Relaxed structures from a DFT study of Cl on As's site in Ga3AlAs4 (P-43m)

They can include metastable forms and reference structures, such as a clean host or a free molecule. Learned potentials proposed many of the starting structures, and made any amorphous part.

A periodic cell (Al6As23ClGa18, charge +1, atomic moments summing to 0.5 μB), relaxed in r2SCAN:
48
Lattice="-5.6712 -5.6712 5.6712 -5.6712 5.6712 5.6712 -5.6712 0 -11.3425" pbc="T T T"
As -7.139 1.383 -7.041
Ga -8.483 -2.793 -5.677
Al -11.319 0.008 -5.688
Ga -8.553 2.824 -5.653
Al -5.635 0.036 -5.632
As -7.046 -1.389 -4.26
As -9.927 1.4 -4.248
Cl -10.291 -4.637 -4.001
Ga -5.656 -2.817 -2.851
Ga -8.479 0.006 -2.858
Ga -14.187 0.027 -2.825
Ga -2.822 -0.004 -2.806
Ga -11.353 2.811 -2.849
Ga -11.578 -2.664 -2.639
As -7.086 -4.226 -1.415
As -15.597 -1.388 -1.389
As -9.894 -1.419 -1.422
As -4.26 -1.414 -1.405
As -12.754 1.428 -1.42
As -7.092 1.421 -1.418
As -9.963 4.201 -1.361
Ga -8.499 -2.832 0.031
Al -11.334 0.024 -0.015
Al -5.673 0.014 0.002
Ga -8.496 2.803 0.039
As -9.891 -4.231 1.448
As -12.743 -1.439 1.377
As -7.074 -1.412 1.422
As -9.927 1.4 1.435
As -4.275 1.449 1.419
As -7.094 4.264 1.426
Ga -5.655 -2.828 2.834
Ga -8.494 -0.004 2.838
Ga -2.874 0.008 2.808
Ga -11.328 -2.835 2.855
Ga -5.687 2.855 2.854
Ga -14.01 -0.234 3.045
As -4.249 -1.403 4.236
As -7.074 -4.227 4.278
As -9.916 -1.404 4.253
As -7.088 1.411 4.261
Ga -8.538 -2.839 5.667
Al -11.342 -0.01 5.676
Ga -8.536 2.805 5.662
Al -5.781 5.584 5.671
As -7.114 -1.39 7.051
As -9.941 1.408 7.089
As -7.147 4.204 7.107

A periodic cell (Al6As23ClGa18, charge +2), relaxed in HSE06:
48
Lattice="-5.6712 -5.6712 5.6712 -5.6712 5.6712 5.6712 -5.6712 0 -11.3425" pbc="T T T"
As -7.088 -1.405 -9.916
As -7.12 1.38 -7.069
Ga -8.324 -2.651 -5.89
Al -5.651 0.016 -5.65
Ga -8.54 2.836 -5.669
Cl -10.015 -4.317 -4.346
As -9.926 1.408 -4.259
As -7.077 -1.418 -4.232
As -4.237 1.405 -4.233
Ga -11.333 2.836 -2.87
Ga -8.505 0.02 -2.844
Ga -2.82 -0.022 -2.822
Ga -5.647 2.819 -2.822
Ga -11.561 -2.648 -2.657
As -12.737 1.383 -1.454
As -7.071 -4.224 -1.415
As -15.593 -1.403 -1.414
As -9.891 -1.42 -1.415
As -4.253 -1.414 -1.416
As -7.084 1.414 -1.427
As -9.954 4.229 -1.398
Ga -8.512 -2.856 0.028
Al -11.313 0.018 0.007
Al -5.678 -0.007 -0.005
Ga -8.475 2.824 0.01
As -12.724 -1.45 1.373
As -7.09 -1.423 1.409
As -9.897 1.412 1.419
As -4.277 1.425 1.415
As -7.08 4.264 1.415
Ga -5.688 -2.858 2.806
Ga -8.489 -0.011 2.838
Ga -2.862 0.009 2.803
Ga -11.297 2.824 2.824
Ga -5.686 2.844 2.837
Ga -13.969 -0.219 3.025
As -9.923 -1.41 4.247
As -4.302 -1.405 4.224
As -7.089 -4.239 4.258
As -7.088 1.423 4.251
Al -5.719 5.643 5.63
Ga -8.545 -2.855 5.657
Al -11.328 -0.006 5.673
Al -5.678 0.022 5.668
Ga -8.5 2.843 5.654
As -7.125 -1.402 7.044
As -9.922 1.434 7.072
Ga -8.544 0.009 8.484

A periodic cell (Al6As23ClGa18, charge +1, net moment 1 μB), relaxed in HSE06:
48
Lattice="-5.6712 -5.6712 5.6712 -5.6712 5.6712 5.6712 -5.6712 0 -11.3425" pbc="T T T"
As -7.064 -1.385 -9.908
As -7.111 1.384 -7.074
Ga -8.347 -2.627 -5.898
Al -5.652 -0.02 -5.662
Ga -8.496 2.852 -5.639
Cl -10.27 -3.984 -4.6
As -9.932 1.429 -4.253
As -4.257 1.395 -4.255
As -7.09 -1.424 -4.22
Ga -2.848 -0.025 -2.863
Ga -8.51 0.032 -2.842
Ga -5.65 2.816 -2.831
Ga -11.314 2.856 -2.821
Ga -11.576 -2.619 -2.661
As -15.578 -1.386 -1.387
As -9.885 -1.42 -1.413
As -4.254 -1.412 -1.418
As -12.735 1.385 -1.421
As -7.083 1.415 -1.415
As -9.909 4.237 -1.382
Al -0.081 0.009 -0.077
Ga -8.493 -2.877 0.014
Al -11.315 -0.013 0.037
Al -5.677 -0.001 -0.006
Ga -8.494 2.822 0.019
As -12.718 -1.441 1.428
As -7.103 -1.405 1.404
As -9.905 1.407 1.435
As -4.28 1.445 1.41
As -7.073 4.252 1.422
Ga -5.702 -2.834 2.803
Ga -2.861 0.035 2.788
Ga -14.149 -0.044 2.854
Ga -8.509 -0.012 2.851
Ga -11.326 2.801 2.858
Ga -5.675 2.857 2.86
As -7.131 -4.241 4.214
As -4.308 -1.362 4.203
As -9.936 -1.41 4.26
As -12.749 1.405 4.267
As -7.096 1.43 4.258
Ga -8.541 -2.841 5.653
Al -11.342 0.006 5.678
Al -5.68 0.042 5.679
Ga -8.496 2.862 5.67
As -7.154 -1.361 7.056
As -9.934 1.451 7.079
Ga -8.556 0.05 8.501

A periodic cell (Al6As23ClGa18), relaxed in HSE06:
48
Lattice="-5.6712 -5.6712 5.6712 -5.6712 5.6712 5.6712 -5.6712 0 -11.3425" pbc="T T T"
Ga -8.625 -0.143 -8.383
As -7.212 1.361 -7.017
As -9.976 4.302 -7.023
As -9.817 -1.672 -6.825
Al -5.589 -0.033 -5.802
Al -11.305 -0.081 -5.687
Ga -8.575 2.834 -5.615
Ga -8.183 -3.352 -5.186
Cl -10.893 -4.291 -4.289
As -6.963 -1.412 -4.301
As -4.269 1.398 -4.322
As -9.961 1.384 -4.241
Ga -8.441 -0.022 -2.926
Ga -2.872 -0.014 -2.907
Ga -5.651 2.81 -2.857
Ga -11.269 2.9 -2.814
Ga -11.694 -2.652 -2.63
As -9.756 4.475 -1.687
As -9.829 -1.504 -1.521
As -4.197 -1.409 -1.391
As -12.652 1.388 -1.445
As -7.081 1.4 -1.446
Al -11.23 -0.076 -0.098
Al -0.338 -0.133 -0.089
Ga -8.527 2.921 -0.146
Ga -8.447 -2.897 -0.019
Al -5.676 -0.01 0.002
As -12.667 -1.46 1.331
As -9.899 1.447 1.331
As -7.078 -1.44 1.416
As -7.103 4.226 1.392
As -4.282 1.367 1.487
Ga -13.871 0.42 2.374
Ga -8.503 0.013 2.784
Ga -11.249 2.878 2.847
Ga -5.646 -2.787 2.922
Ga -5.701 2.834 2.865
As -7.186 -4.241 4.176
As -9.914 -1.429 4.233
As -12.647 1.428 4.248
As -7.088 1.368 4.274
Ga -8.565 -2.883 5.694
Al -11.334 -0.048 5.671
Ga -8.549 2.746 5.696
As -7.213 -1.345 7.078
As -10.011 1.408 7.126
As -7.202 4.149 7.155
Ga -8.566 0.074 8.558

A periodic cell (Al6As23ClGa18, charge +1, net moment 1 μB), relaxed in HSE06:
48
Lattice="-5.6712 -5.6712 5.6712 -5.6712 5.6712 5.6712 -5.6712 0 -11.3425" pbc="T T T"
As -7.09 -1.389 -9.908
Ga -8.511 0.039 -8.495
As -7.098 1.438 -7.071
Ga -8.323 -2.645 -5.891
Ga -8.535 2.816 -5.672
Al -5.701 0.043 -5.64
Cl -9.724 -4.62 -4.601
As -7.11 -1.403 -4.207
As -9.938 1.405 -4.249
As -4.242 1.41 -4.232
Ga -11.334 2.836 -2.871
Ga -11.356 -2.783 -2.816
Ga -5.655 -2.824 -2.821
Ga -8.547 0.02 -2.793
Ga -2.822 -0.001 -2.812
Ga -5.653 2.816 -2.818
As -12.738 1.397 -1.464
As -7.106 -4.214 -1.402
As -9.949 -1.378 -1.366
As -4.265 -1.394 -1.402
As -7.096 1.426 -1.409
As -9.984 4.252 -1.382
Ga -8.545 -2.808 0.028
Al -11.33 0.047 0.031
Al -5.692 0.003 0.009
Ga -8.504 2.842 0.018
As -12.719 -1.46 1.379
As -7.11 -1.4 1.43
As -9.926 1.446 1.447
As -4.264 1.411 1.406
As -7.089 4.27 1.418
Ga -5.704 -2.832 2.822
Ga -5.686 2.816 2.809
Ga -8.519 0.011 2.858
Ga -13.979 -0.231 3.019
As -4.312 -1.386 4.243
As -4.252 4.215 4.213
As -7.086 -4.23 4.283
As -9.94 -1.409 4.263
As -7.094 1.432 4.258
Al -5.698 5.584 5.58
Ga -8.524 -2.813 5.694
Al -11.344 0.016 5.68
Al -5.715 0.016 5.701
Ga -8.505 2.861 5.664
As -7.127 -1.388 7.107
As -9.946 1.466 7.079
Ga -8.56 0.019 8.478

A periodic cell (Al6As23ClGa18, charge -2), relaxed in HSE06:
48
Lattice="-5.6712 -5.6712 5.6712 -5.6712 5.6712 5.6712 -5.6712 0 -11.3425" pbc="T T T"
Ga -8.411 -0.036 -8.567
As -7.1 1.354 -7.004
Ga -8.895 -3.368 -6.026
Al -11.282 0.006 -5.675
Ga -8.48 2.791 -5.652
Al -5.688 -0.117 -5.588
As -7.25 -1.617 -4.402
As -12.523 4.417 -4.353
As -4.183 1.324 -4.231
As -9.908 1.427 -4.226
Cl -10.291 -3.451 -3.672
Ga -8.463 -0.081 -2.909
Ga -5.778 -2.785 -2.804
Ga -5.579 2.765 -2.826
Ga -11.327 2.885 -2.846
Ga -2.704 0.01 -2.74
Ga -11.746 -2.372 -2.379
As -12.65 1.354 -1.526
As -15.541 -1.431 -1.404
As -4.227 -1.413 -1.406
As -7.073 1.381 -1.43
As -9.898 4.222 -1.375
As -9.888 -1.269 -1.252
Ga -8.494 -2.939 -0.071
Al -5.645 -0.005 0.009
Ga -8.474 2.823 0.02
Al -11.329 0.089 0.108
Al -16.171 0.302 0.279
As -12.637 -1.523 1.414
As -7.13 -1.428 1.369
As -4.208 1.41 1.421
As -7.021 4.268 1.419
As -9.926 1.502 1.514
Ga -14.541 -0.26 2.35
Ga -8.507 0.001 2.838
Ga -5.74 -2.79 2.851
Ga -5.626 2.836 2.852
As -12.91 1.281 4.052
As -4.23 -1.385 4.189
As -9.897 -1.426 4.278
As -7.068 1.423 4.272
As -6.864 -4.33 4.406
Ga -8.433 -2.898 5.632
Al -11.382 0.07 5.59
Ga -8.414 2.924 5.718
As -7.172 -1.32 7.056
As -9.966 1.501 7.065
Ga -8.572 0.04 8.461

A periodic cell (Al6As23ClGa18, charge +2), relaxed in DD-RSH-CAM:
48
Lattice="-5.6712 -5.6712 5.6712 -5.6712 5.6712 5.6712 -5.6712 0 -11.3425" pbc="T T T"
As -7.08 -1.4 -9.919
As -7.108 1.364 -7.076
Ga -8.327 -2.655 -5.881
Ga -8.53 2.826 -5.677
Al -5.652 0.015 -5.641
Cl -10.016 -4.316 -4.346
As -9.929 1.413 -4.261
As -7.076 -1.417 -4.226
As -4.242 1.402 -4.23
Ga -11.342 2.828 -2.864
Ga -8.504 0.029 -2.845
Ga -2.816 -0.021 -2.823
Ga -5.657 2.822 -2.828
Ga -11.552 -2.653 -2.66
As -7.071 -4.217 -1.413
As -15.59 -1.396 -1.403
As -9.884 -1.417 -1.417
As -4.254 -1.412 -1.413
As -12.743 1.367 -1.442
As -7.081 1.413 -1.418
As -9.968 4.239 -1.402
Ga -8.515 -2.856 0.033
Al -11.305 0.015 0.005
Al -5.676 -0.007 -0.006
Ga -8.484 2.83 0.006
As -12.73 -1.439 1.362
As -7.088 -1.415 1.404
As -9.895 1.405 1.412
As -4.286 1.422 1.416
As -7.075 4.265 1.408
Ga -5.688 -2.857 2.799
Ga -8.496 -0.016 2.842
Ga -2.869 0.002 2.801
Ga -11.291 2.821 2.821
Ga -5.683 2.849 2.843
Ga -13.977 -0.209 3.021
As -4.312 -1.407 4.233
As -7.08 -4.24 4.262
As -9.934 -1.413 4.253
As -7.085 1.415 4.251
Al -5.708 5.654 5.64
Ga -8.547 -2.859 5.658
Al -11.332 -0.002 5.67
Al -5.674 0.028 5.671
Ga -8.494 2.845 5.652
As -7.115 -1.404 7.035
As -9.923 1.431 7.06
Ga -8.544 0.005 8.476

A periodic cell (Al6As23ClGa18, charge +1, net moment 1 μB), relaxed in DD-RSH-CAM:
48
Lattice="-5.6712 -5.6712 5.6712 -5.6712 5.6712 5.6712 -5.6712 0 -11.3425" pbc="T T T"
As -7.059 -1.379 -9.908
As -7.105 1.379 -7.074
Ga -8.354 -2.637 -5.887
Al -5.655 -0.021 -5.659
Ga -8.495 2.85 -5.642
Cl -10.26 -3.996 -4.588
As -9.935 1.427 -4.256
As -4.262 1.394 -4.256
As -7.089 -1.425 -4.22
Ga -2.848 -0.025 -2.862
Ga -8.51 0.031 -2.842
Ga -5.654 2.821 -2.831
Ga -11.317 2.854 -2.82
Ga -11.566 -2.628 -2.668
As -15.578 -1.379 -1.381
As -9.885 -1.419 -1.413
As -4.258 -1.41 -1.415
As -12.736 1.38 -1.416
As -7.081 1.414 -1.413
As -9.915 4.246 -1.386
Al -0.073 0.015 -0.069
Ga -8.494 -2.878 0.014
Al -11.313 -0.013 0.034
Al -5.677 0 -0.006
Ga -8.493 2.828 0.015
As -12.72 -1.433 1.422
As -7.101 -1.402 1.4
As -9.907 1.406 1.428
As -4.284 1.443 1.409
As -7.07 4.255 1.42
Ga -5.703 -2.834 2.803
Ga -14.154 -0.04 2.847
Ga -8.509 -0.011 2.85
Ga -2.865 0.032 2.791
Ga -11.326 2.8 2.857
Ga -5.672 2.86 2.864
As -7.126 -4.245 4.219
As -4.312 -1.365 4.21
As -9.938 -1.405 4.262
As -12.753 1.401 4.263
As -7.093 1.429 4.26
Ga -8.541 -2.842 5.653
Al -11.344 0.007 5.675
Al -5.68 0.042 5.679
Ga -8.493 2.865 5.672
As -7.148 -1.363 7.051
As -9.937 1.45 7.074
Ga -8.555 0.049 8.497

A periodic cell (Al6As23ClGa18), relaxed in DD-RSH-CAM:
48
Lattice="-5.6712 -5.6712 5.6712 -5.6712 5.6712 5.6712 -5.6712 0 -11.3425" pbc="T T T"
Ga -8.628 -0.149 -8.377
As -7.209 1.357 -7.017
As -9.976 4.309 -7.016
As -9.811 -1.68 -6.809
Al -5.584 -0.032 -5.808
Al -11.301 -0.085 -5.688
Ga -8.575 2.833 -5.614
Ga -8.199 -3.347 -5.186
Cl -10.895 -4.295 -4.292
As -6.961 -1.408 -4.315
As -4.273 1.398 -4.325
As -9.966 1.381 -4.242
Ga -8.438 -0.023 -2.931
Ga -2.873 -0.014 -2.909
Ga -5.654 2.81 -2.855
Ga -11.266 2.903 -2.81
Ga -11.688 -2.656 -2.635
As -9.75 4.487 -1.694
As -9.825 -1.505 -1.523
As -4.199 -1.407 -1.387
As -12.652 1.393 -1.44
As -7.082 1.396 -1.442
Ga -8.532 2.925 -0.151
Al -11.231 -0.078 -0.103
Al -0.339 -0.13 -0.085
Ga -8.445 -2.899 -0.019
Al -5.676 -0.009 0.004
As -12.669 -1.454 1.332
As -9.905 1.446 1.324
As -7.075 -1.438 1.416
As -7.102 4.224 1.39
As -4.282 1.362 1.49
Ga -13.886 0.423 2.375
Ga -8.504 0.016 2.782
Ga -11.254 2.88 2.845
Ga -5.642 -2.783 2.926
Ga -5.697 2.836 2.869
As -7.183 -4.241 4.176
As -9.914 -1.427 4.235
As -12.646 1.419 4.249
As -7.082 1.363 4.277
Ga -8.565 -2.885 5.696
Al -11.334 -0.051 5.672
Ga -8.548 2.742 5.695
As -7.209 -1.343 7.075
As -10.016 1.406 7.125
As -7.201 4.15 7.156
Ga -8.564 0.077 8.559

A periodic cell (Al6As23ClGa18, charge -2), relaxed in DD-RSH-CAM:
48
Lattice="-5.6712 -5.6712 5.6712 -5.6712 5.6712 5.6712 -5.6712 0 -11.3425" pbc="T T T"
Ga -8.407 -0.041 -8.57
As -7.093 1.347 -7.003
Ga -8.894 -3.366 -6.017
Al -11.282 0.009 -5.673
Ga -8.478 2.792 -5.654
Al -5.691 -0.121 -5.584
As -7.257 -1.626 -4.415
As -12.515 4.425 -4.367
As -4.186 1.317 -4.233
As -9.911 1.428 -4.224
Cl -10.287 -3.45 -3.673
Ga -8.461 -0.086 -2.915
Ga -5.787 -2.783 -2.803
Ga -5.578 2.766 -2.825
Ga -11.329 2.893 -2.845
Ga -2.701 0.011 -2.736
Ga -11.743 -2.37 -2.379
As -12.645 1.352 -1.519
As -15.549 -1.43 -1.402
As -4.231 -1.413 -1.406
As -7.073 1.375 -1.431
As -9.895 4.232 -1.371
As -9.884 -1.266 -1.249
Ga -8.493 -2.946 -0.074
Al -5.646 -0.007 0.008
Ga -8.471 2.824 0.018
Al -11.324 0.092 0.112
Al -16.173 0.303 0.279
As -12.635 -1.515 1.414
As -7.13 -1.429 1.364
As -4.211 1.404 1.418
As -7.019 4.273 1.416
As -9.928 1.508 1.517
Ga -14.542 -0.25 2.35
Ga -8.508 0 2.837
Ga -5.741 -2.789 2.858
Ga -5.628 2.834 2.85
As -12.915 1.27 4.045
As -4.228 -1.38 4.199
As -9.899 -1.423 4.283
As -7.07 1.42 4.276
As -6.855 -4.34 4.415
Ga -8.432 -2.904 5.63
Al -11.385 0.073 5.586
Ga -8.414 2.926 5.72
As -7.17 -1.319 7.05
As -9.974 1.501 7.062
Ga -8.575 0.041 8.462

A periodic cell (Al6As23ClGa18, charge +1, net moment 1 μB), relaxed in DD-RSH-CAM:
48
Lattice="-5.6712 -5.6712 5.6712 -5.6712 5.6712 5.6712 -5.6712 0 -11.3425" pbc="T T T"
As -7.084 -1.384 -9.908
Ga -8.513 0.035 -8.492
As -7.086 1.435 -7.078
Ga -8.333 -2.653 -5.88
Ga -8.53 2.816 -5.678
Al -5.702 0.041 -5.638
Cl -9.734 -4.614 -4.594
As -9.937 1.403 -4.254
As -7.11 -1.402 -4.207
As -4.244 1.406 -4.232
Ga -11.336 2.833 -2.87
Ga -11.344 -2.787 -2.822
Ga -5.653 -2.823 -2.822
Ga -8.548 0.018 -2.793
Ga -2.819 -0.001 -2.809
Ga -5.655 2.818 -2.82
As -12.74 1.392 -1.457
As -7.105 -4.214 -1.402
As -9.952 -1.381 -1.365
As -4.267 -1.391 -1.399
As -7.096 1.425 -1.408
As -9.991 4.26 -1.385
Ga -8.545 -2.81 0.028
Al -11.329 0.045 0.03
Al -5.694 0.004 0.008
Ga -8.506 2.847 0.014
As -12.721 -1.454 1.374
As -7.109 -1.397 1.427
As -9.927 1.444 1.441
As -4.267 1.406 1.405
As -7.086 4.273 1.415
Ga -5.703 -2.833 2.82
Ga -5.686 2.817 2.81
Ga -8.52 0.011 2.858
Ga -13.988 -0.22 3.012
As -4.317 -1.388 4.25
As -4.254 4.22 4.218
As -7.079 -4.231 4.29
As -9.944 -1.406 4.266
As -7.091 1.429 4.262
Al -5.693 5.589 5.586
Ga -8.525 -2.816 5.693
Al -11.346 0.019 5.678
Al -5.714 0.016 5.702
Ga -8.502 2.863 5.665
As -7.119 -1.394 7.104
As -9.945 1.462 7.075
Ga -8.556 0.015 8.477

A periodic cell (Al6As23ClGa18, charge +1, net moment 1 μB), relaxed in HSE06:
48
Lattice="-5.6712 -5.6712 5.6712 -5.6712 5.6712 5.6712 -5.6712 0 -11.3425" pbc="T T T"
As -7.122 1.38 -7.064
Ga -8.459 -2.789 -5.685
Al -5.618 0.042 -5.652
Ga -8.543 2.827 -5.675
As -7.024 -1.378 -4.279
As -9.915 1.404 -4.266
Cl -10.288 -4.619 -4.035
Ga -8.457 0.015 -2.875
Ga -11.341 2.814 -2.868
Ga -2.813 0 -2.825
Ga -11.563 -2.651 -2.655
As -7.064 -4.217 -1.44
As -15.59 -1.38 -1.408
As -9.87 -1.414 -1.441
As -4.244 -1.41 -1.418
As -12.738 1.432 -1.438
As -7.077 1.432 -1.429
As -9.953 4.209 -1.388
Ga -8.481 -2.831 0.014
Al -11.318 0.028 -0.038
Al -5.664 0.014 -0.015
Ga -8.489 2.811 0.021
As -9.879 -4.227 1.43
As -12.727 -1.436 1.354
As -7.064 -1.408 1.407
As -9.912 1.402 1.414
As -4.267 1.45 1.4
As -7.084 4.265 1.408
Ga -11.318 -2.834 2.836
Ga -5.647 -2.822 2.826
Ga -8.484 -0.001 2.824
Ga -2.869 0.007 2.793
Ga -11.303 2.864 2.797
Ga -5.673 2.859 2.835
Ga -13.985 -0.228 3.026
As -9.911 -1.4 4.237
As -4.233 -1.404 4.227
As -7.08 1.422 4.242
As -7.065 -4.23 4.26
Ga -8.528 -2.838 5.648
Al -5.638 0.012 5.631
Al -11.336 -0.005 5.66
Ga -8.527 2.806 5.651
Al -5.772 5.59 5.658
As -7.1 -1.387 7.031
As -9.938 1.409 7.078
As -7.137 4.208 7.094
Ga -8.502 0.033 8.501

A periodic cell (Al6As23ClGa18, charge +1, net moment 1 μB), relaxed in DD-RSH-CAM:
48
Lattice="-5.6712 -5.6712 5.6712 -5.6712 5.6712 5.6712 -5.6712 0 -11.3425" pbc="T T T"
As -7.116 1.375 -7.063
Ga -8.46 -2.79 -5.674
Al -5.618 0.042 -5.652
Ga -8.542 2.825 -5.677
As -7.021 -1.376 -4.281
As -9.92 1.4 -4.267
Cl -10.279 -4.608 -4.049
Ga -8.457 0.013 -2.874
Ga -11.344 2.815 -2.864
Ga -2.813 0.001 -2.824
Ga -11.551 -2.663 -2.666
As -7.064 -4.217 -1.44
As -15.592 -1.375 -1.402
As -9.872 -1.414 -1.44
As -4.246 -1.407 -1.414
As -12.742 1.428 -1.428
As -7.075 1.429 -1.425
As -9.958 4.217 -1.39
Ga -8.48 -2.83 0.014
Al -11.318 0.025 -0.041
Al -5.662 0.016 -0.014
Ga -8.49 2.815 0.018
As -12.728 -1.43 1.348
As -9.884 -4.227 1.428
As -7.058 -1.405 1.405
As -9.915 1.398 1.408
As -4.27 1.447 1.403
As -7.083 4.269 1.405
Ga -11.323 -2.83 2.835
Ga -5.648 -2.826 2.827
Ga -8.484 -0.001 2.824
Ga -2.87 0.003 2.8
Ga -11.302 2.862 2.798
Ga -5.674 2.863 2.837
Ga -13.997 -0.215 3.012
As -9.916 -1.397 4.24
As -4.237 -1.41 4.238
As -7.076 1.419 4.245
As -7.061 -4.234 4.267
Al -5.639 0.011 5.633
Ga -8.53 -2.839 5.65
Al -11.34 -0.004 5.657
Ga -8.526 2.806 5.651
Al -5.768 5.592 5.664
As -7.095 -1.387 7.028
As -9.941 1.404 7.075
As -7.134 4.212 7.094
Ga -8.501 0.03 8.5
